{"compound": "NiAsP", "space_group": "P21/c", "method": "r2SCAN", "volume [Å³/atom]": 15.0}
{"compound": "Ir3LaRa4O12", "space_group": "C2/m", "method": "r2SCAN", "mean Bader charge (Ra) [e]": 1.66, "mean Bader charge (La) [e]": 2.07, "mean Bader charge (Ir) [e]": 1.74, "mean Bader charge (O) [e]": -1.16}